According to DFT (r2SCAN), an interstitial O2 molecule in a-InGaZnO of composition In:Ga:Zn = 2:1:3 (remark: a learned potential made the glass; not checked against measurements, and a related check on crystals missed) has a (0/-2) transition level SD over void-adjacent sites of 0.21 eV, a (0/-1) transition level SD over void-adjacent sites of 0.23 eV and a (-1/-2) transition level SD over void-adjacent sites of 0.28 eV. At the HISS level, an interstitial O2 molecule in a-InZnO with In:Zn = 1:1 (remark: a learned potential made the glass; not checked against measurements, and a related check on crystals missed) shows a (0/-2) transition level SD over void-adjacent sites of 0.25 eV and a (0/-1) transition level SD over void-adjacent sites of 0.38 eV.